* tetragonal C2CuRb [P4_2/mmc], hole carriers: r²SCAN + SOC Seebeck coefficient S at T = 600 K and doping concentration 1e+18 cm⁻³ 814 uV/K, Seebeck coefficient S at T = 600 K and doping concentration 1e+19 cm⁻³ 616 uV/K, Seebeck coefficient S at T = 600 K and doping concentration 1e+20 cm⁻³ 417 uV/K, Seebeck coefficient S at T = 600 K and doping concentration 1e+21 cm⁻³ 219 uV/K
* Cu2HgO4 [I41/a], holes: HSE06 + SOC Seebeck coefficient S at T = 600 K and doping concentration 1e+18 cm⁻³ 797 uV/K, Seebeck coefficient S at T = 600 K and doping concentration 1e+19 cm⁻³ 599 uV/K, Seebeck coefficient S at T = 600 K and doping concentration 1e+20 cm⁻³ 401 uV/K, Seebeck coefficient S at T = 600 K and doping concentration 1e+21 cm⁻³ 210 uV/K
* Cd2GeSiAs4 [I-4], holes: r²SCAN + SOC (remark: The undoped crystal's own electrons and holes change the coefficient by 10 μV/K or more up to 10¹⁸ per cm³ at 900 K, and the second set's often at heavier doping and lower temperature too. Those values hang on the gap, and on giving electrons and holes the same relaxation time. r2SCAN usually makes a gap too narrow. HSE06 gives these bands a gap of 1.01 eV) Seebeck coefficient S at T = 600 K and doping concentration 1e+18 cm⁻³ 528 uV/K, Seebeck coefficient S at T = 600 K and doping concentration 1e+19 cm⁻³ 341 uV/K, Seebeck coefficient S at T = 600 K and doping concentration 1e+20 cm⁻³ 189 uV/K, Seebeck coefficient S at T = 600 K and doping concentration 1e+21 cm⁻³ 85 uV/K
* IO2F [P212121], electrons: r²SCAN + SOC Seebeck coefficient S at T = 600 K and doping concentration 1e+18 cm⁻³ -613 uV/K, Seebeck coefficient S at T = 600 K and doping concentration 1e+19 cm⁻³ -415 uV/K, Seebeck coefficient S at T = 600 K and doping concentration 1e+20 cm⁻³ -220 uV/K, Seebeck coefficient S at T = 600 K and doping concentration 1e+21 cm⁻³ -71 uV/K
* orthorhombic As3Rb2 [Fmmm], conduction-band electrons: r²SCAN + SOC (remark: The undoped crystal's own electrons and holes change the coefficient by 10 μV/K or more up to 10¹⁸ per cm³ at 600 K and up to 10¹⁹ at 900 K, and the second set's often at heavier doping and lower temperature too. Those values, of which some even have their sign reversed, hang on the gap, and on giving electrons and holes the same relaxation time. r2SCAN usually makes a gap too narrow. HSE06 gives these bands a gap of 0.93 eV) Seebeck coefficient S at T = 600 K and doping concentration 1e+18 cm⁻³ -596 uV/K, Seebeck coefficient S at T = 600 K and doping concentration 1e+19 cm⁻³ -459 uV/K, Seebeck coefficient S at T = 600 K and doping concentration 1e+20 cm⁻³ -272 uV/K, Seebeck coefficient S at T = 600 K and doping concentration 1e+21 cm⁻³ -126 uV/K
* monoclinic KS4SiY [P2_1], hole carriers: r²SCAN + SOC Seebeck coefficient S at T = 600 K and doping concentration 1e+18 cm⁻³ 735 uV/K, Seebeck coefficient S at T = 600 K and doping concentration 1e+19 cm⁻³ 536 uV/K, Seebeck coefficient S at T = 600 K and doping concentration 1e+20 cm⁻³ 339 uV/K, Seebeck coefficient S at T = 600 K and doping concentration 1e+21 cm⁻³ 148 uV/K
* famatinite Cu3SbS4 [I-42m], holes: r²SCAN + SOC (remark: The undoped crystal's own electrons and holes change the coefficient by 10 μV/K or more up to 10²¹ per cm³ at 300 K, up to 10²¹ at 600 K and up to 10²¹ at 900 K, and the second set's often at heavier doping and lower temperature too. Those values hang on the overlap, and on giving electrons and holes the same relaxation time. r2SCAN can close a real gap. HSE06 gives these bands a gap of 0.43 eV) Seebeck coefficient S at T = 600 K and doping concentration 1e+18 cm⁻³ 41 uV/K, Seebeck coefficient S at T = 600 K and doping concentration 1e+19 cm⁻³ 42 uV/K, Seebeck coefficient S at T = 600 K and doping concentration 1e+20 cm⁻³ 52 uV/K, Seebeck coefficient S at T = 600 K and doping concentration 1e+21 cm⁻³ 82 uV/K
* monoclinic Mg3O6W [P2_1/c], conduction-band electrons: HSE06 + SOC Seebeck coefficient S at T = 600 K and doping concentration 1e+18 cm⁻³ -729 uV/K, Seebeck coefficient S at T = 600 K and doping concentration 1e+19 cm⁻³ -531 uV/K, Seebeck coefficient S at T = 600 K and doping concentration 1e+20 cm⁻³ -335 uV/K, Seebeck coefficient S at T = 600 K and doping concentration 1e+21 cm⁻³ -152 uV/K
* scheelite LuO4V, conduction-band electrons: r²SCAN + SOC Seebeck coefficient S at T = 600 K and doping concentration 1e+18 cm⁻³ -724 uV/K, Seebeck coefficient S at T = 600 K and doping concentration 1e+19 cm⁻³ -526 uV/K, Seebeck coefficient S at T = 600 K and doping concentration 1e+20 cm⁻³ -331 uV/K, Seebeck coefficient S at T = 600 K and doping concentration 1e+21 cm⁻³ -159 uV/K
* Ag3PO4 [C2/c], electrons: r²SCAN + SOC (remark: The undoped crystal's own electrons and holes change the coefficient by 10 μV/K or more up to 10¹⁸ per cm³ at 900 K, and the second set's often at heavier doping and lower temperature too. Those values hang on the gap, and on giving electrons and holes the same relaxation time. r2SCAN usually makes a gap too narrow. HSE06 gives these bands a gap of 1.76 eV) Seebeck coefficient S at T = 600 K and doping concentration 1e+18 cm⁻³ -517 uV/K, Seebeck coefficient S at T = 600 K and doping concentration 1e+19 cm⁻³ -324 uV/K, Seebeck coefficient S at T = 600 K and doping concentration 1e+20 cm⁻³ -143 uV/K
* inverse spinel O4SnZn2 [Imma], conduction-band electrons: r²SCAN + SOC Seebeck coefficient S at T = 600 K and doping concentration 1e+18 cm⁻³ -404 uV/K, Seebeck coefficient S at T = 600 K and doping concentration 1e+19 cm⁻³ -214 uV/K, Seebeck coefficient S at T = 600 K and doping concentration 1e+20 cm⁻³ -71 uV/K
* RhAsS4 [C2/m], holes: HSE06 + SOC Seebeck coefficient S at T = 600 K and doping concentration 1e+18 cm⁻³ 698 uV/K, Seebeck coefficient S at T = 600 K and doping concentration 1e+19 cm⁻³ 500 uV/K, Seebeck coefficient S at T = 600 K and doping concentration 1e+20 cm⁻³ 304 uV/K, Seebeck coefficient S at T = 600 K and doping concentration 1e+21 cm⁻³ 131 uV/K
* cubic Cu2O [Fd-3m], conduction-band electrons: r²SCAN + SOC (remark: The undoped crystal's own electrons and holes change the coefficient by 10 μV/K or more up to 10¹⁸ per cm³ at 900 K, and the second set's often at heavier doping and lower temperature too. Those values hang on the gap, and on giving electrons and holes the same relaxation time. r2SCAN usually makes a gap too narrow. HSE06 gives these bands a gap of 2.55 eV) Seebeck coefficient S at T = 600 K and doping concentration 1e+18 cm⁻³ -590 uV/K, Seebeck coefficient S at T = 600 K and doping concentration 1e+19 cm⁻³ -393 uV/K, Seebeck coefficient S at T = 600 K and doping concentration 1e+20 cm⁻³ -203 uV/K, Seebeck coefficient S at T = 600 K and doping concentration 1e+21 cm⁻³ -61 uV/K
* triclinic AgInS5Zn3 [P1], hole carriers: r²SCAN + SOC Seebeck coefficient S at T = 600 K and doping concentration 1e+18 cm⁻³ 666 uV/K, Seebeck coefficient S at T = 600 K and doping concentration 1e+19 cm⁻³ 468 uV/K, Seebeck coefficient S at T = 600 K and doping concentration 1e+20 cm⁻³ 277 uV/K, Seebeck coefficient S at T = 600 K and doping concentration 1e+21 cm⁻³ 114 uV/K
* cubic Ba2HfO6Pd [Fm-3m], hole carriers: r²SCAN + SOC (remark: The undoped crystal's own electrons and holes change the coefficient by 10 μV/K or more up to 10¹⁸ per cm³ at 900 K, and the second set's often at heavier doping and lower temperature too. Those values hang on the gap, and on giving electrons and holes the same relaxation time. r2SCAN usually makes a gap too narrow. HSE06 gives these bands a gap of 2.85 eV) Seebeck coefficient S at T = 600 K and doping concentration 1e+18 cm⁻³ 839 uV/K, Seebeck coefficient S at T = 600 K and doping concentration 1e+19 cm⁻³ 640 uV/K, Seebeck coefficient S at T = 600 K and doping concentration 1e+20 cm⁻³ 443 uV/K, Seebeck coefficient S at T = 600 K and doping concentration 1e+21 cm⁻³ 250 uV/K
* monoclinic Ca3HfN6Zr2 [C2/m], conduction-band electrons: HSE06 + SOC Seebeck coefficient S at T = 600 K and doping concentration 1e+18 cm⁻³ -562 uV/K, Seebeck coefficient S at T = 600 K and doping concentration 1e+19 cm⁻³ -365 uV/K, Seebeck coefficient S at T = 600 K and doping concentration 1e+20 cm⁻³ -179 uV/K, Seebeck coefficient S at T = 600 K and doping concentration 1e+21 cm⁻³ -53 uV/K
* rhombohedral O6PdSr4 [R-3c], hole carriers: HSE06 + SOC Seebeck coefficient S at T = 600 K and doping concentration 1e+18 cm⁻³ 716 uV/K, Seebeck coefficient S at T = 600 K and doping concentration 1e+19 cm⁻³ 518 uV/K, Seebeck coefficient S at T = 600 K and doping concentration 1e+20 cm⁻³ 325 uV/K, Seebeck coefficient S at T = 600 K and doping concentration 1e+21 cm⁻³ 153 uV/K
* orthorhombic Cu2O5Sr2 [Pbam], conduction-band electrons: r²SCAN + SOC (remark: The undoped crystal's own electrons and holes change the coefficient by 10 μV/K or more up to 10²¹ per cm³ at 300 K, up to 10²¹ at 600 K and up to 10²¹ at 900 K, and the second set's often at heavier doping and lower temperature too. Those values hang on the overlap, and on giving electrons and holes the same relaxation time. r2SCAN can close a real gap. HSE06 gives these bands a gap of 0.29 eV) Seebeck coefficient S at T = 600 K and doping concentration 1e+18 cm⁻³ -26 uV/K, Seebeck coefficient S at T = 600 K and doping concentration 1e+19 cm⁻³ -26 uV/K, Seebeck coefficient S at T = 600 K and doping concentration 1e+20 cm⁻³ -28 uV/K, Seebeck coefficient S at T = 600 K and doping concentration 1e+21 cm⁻³ -35 uV/K
* hexagonal Pd2Ge [P-62m], electrons: HSE06 + SOC Seebeck coefficient S at T = 600 K and doping concentration 1e+18 cm⁻³ 5 uV/K, Seebeck coefficient S at T = 600 K and doping concentration 1e+19 cm⁻³ 5 uV/K, Seebeck coefficient S at T = 600 K and doping concentration 1e+20 cm⁻³ 5 uV/K, Seebeck coefficient S at T = 600 K and doping concentration 1e+21 cm⁻³ 4 uV/K
* orthorhombic Cl9Cs5Nb2S4 [Immm], conduction-band electrons: r²SCAN + SOC (remark: The electrons are so heavy that they may hop rather than move in bands, which the calculation assumes) Seebeck coefficient S at T = 600 K and doping concentration 1e+18 cm⁻³ -730 uV/K, Seebeck coefficient S at T = 600 K and doping concentration 1e+19 cm⁻³ -532 uV/K, Seebeck coefficient S at T = 600 K and doping concentration 1e+20 cm⁻³ -332 uV/K, Seebeck coefficient S at T = 600 K and doping concentration 1e+21 cm⁻³ -118 uV/K
* orthorhombic GaH4K [Pnma], hole carriers: r²SCAN + SOC Seebeck coefficient S at T = 600 K and doping concentration 1e+18 cm⁻³ 771 uV/K, Seebeck coefficient S at T = 600 K and doping concentration 1e+19 cm⁻³ 573 uV/K, Seebeck coefficient S at T = 600 K and doping concentration 1e+20 cm⁻³ 376 uV/K, Seebeck coefficient S at T = 600 K and doping concentration 1e+21 cm⁻³ 187 uV/K
* triclinic BiO11Sr2V3 [P-1], hole carriers: HSE06 + SOC (remark: The holes are so heavy that they may hop rather than move in bands, which the calculation assumes) Seebeck coefficient S at T = 600 K and doping concentration 1e+18 cm⁻³ 720 uV/K, Seebeck coefficient S at T = 600 K and doping concentration 1e+19 cm⁻³ 521 uV/K, Seebeck coefficient S at T = 600 K and doping concentration 1e+20 cm⁻³ 322 uV/K, Seebeck coefficient S at T = 600 K and doping concentration 1e+21 cm⁻³ 114 uV/K
* monoclinic AgO8V3 [P2_1/m], hole carriers: r²SCAN + SOC (remark: The undoped crystal's own electrons and holes change the coefficient by 10 μV/K or more up to 10¹⁸ per cm³ at 600 K and up to 10²⁰ at 900 K, and the second set's often at heavier doping and lower temperature too. Those values, of which some even have their sign reversed, hang on the gap, and on giving electrons and holes the same relaxation time. r2SCAN usually makes a gap too narrow. HSE06 gives these bands a gap of 2.04 eV; The holes are so heavy that they may hop rather than move in bands, which the calculation assumes) Seebeck coefficient S at T = 600 K and doping concentration 1e+18 cm⁻³ 511 uV/K, Seebeck coefficient S at T = 600 K and doping concentration 1e+19 cm⁻³ 604 uV/K, Seebeck coefficient S at T = 600 K and doping concentration 1e+20 cm⁻³ 409 uV/K, Seebeck coefficient S at T = 600 K and doping concentration 1e+21 cm⁻³ 208 uV/K
* triclinic B2BaGeS6 [P1], conduction-band electrons: r²SCAN + SOC Seebeck coefficient S at T = 600 K and doping concentration 1e+18 cm⁻³ -710 uV/K, Seebeck coefficient S at T = 600 K and doping concentration 1e+19 cm⁻³ -512 uV/K, Seebeck coefficient S at T = 600 K and doping concentration 1e+20 cm⁻³ -315 uV/K, Seebeck coefficient S at T = 600 K and doping concentration 1e+21 cm⁻³ -130 uV/K